| compound | symmetry | system | theory | remark | result |
|---|---|---|---|---|---|
| Ca3O5C | Pnma | - | r²SCAN | - | energy relative to competing phases 68 meV per atom |
| SnTh2O5 | P-3m1 | - | r²SCAN | - | formation energy from the elements -3.4 eV atom⁻¹ |
| CaCdAsO5H | P212121 | - | r²SCAN | - | V/N 12 Å^3/atom |
| Mo3Ta4TiTe | P4/nmm | - | rev-vdW-DF2 | - | net magnetic moment μ 0.0 μB/atom |
| TmCuO2 | P2/c | - | HSE06 | 4f levels left out | calculated smallest direct gap 2.91 eV; calculated E_g^SOC 2.90 eV |
| Sc15VReRu8Pt7 | R3m | (01-18) surface | PBEsol | - | γ_surf 2.2 J m⁻² |
| Ni6AuGe2 | P-3m1 | - | r²SCAN | - | mass density 10.72 g/cm3; energy relative to competing phases 65 meV per atom; cohesive energy 4.50 eV atom⁻¹; DOS at E_F 0.68 per eV per atom |
| TaTi2O2N | Pm | - | r²SCAN | - | calculated band gap 0.0 eV |
| Pd5Y3(310) slab | Cmcm | - | r²SCAN | - | γ_surf 1.4 J m⁻² |
| Bi2Au4Sb3 | P63/mmc | - | r2SCAN+D4 | - | incompressibility 79 GPa |
| Au3PdZr11C10 | P-3 | - | r²SCAN | - | formation energy from the elements -0.9 eV atom⁻¹ |
| C12As4N12F31I | P1 | - | HSE06+D3 | - | calculated band gap 4.3 eV |
| BeZnSe2 | Pca21 | - | r²SCAN | - | mass density 4.87 g/cm3; energy relative to competing phases 19 meV per atom; cohesive energy 3.46 eV atom⁻¹ |
| In2SrP2 | R-3m | H in an interstitial position | r2SCAN, against HSE06's band edges | - | E_C − E_D 0.52 eV; defect acceptor level above the valence band edge 0.33 eV; deepest defect level measured from the nearest band edge 0.33 eV; defect formation energy of interstitial hydrogen in the +1 charge state for E_F at the top of the valence band 1.37 eV |
| CoTm2Ce | Pnma | - | r²SCAN | - | formation energy from the elements -0.2 eV atom⁻¹ |
| LaAg5 | P6/mmm | - | LDA | - | G-modulus 33 GPa; modulus of elasticity 89 GPa |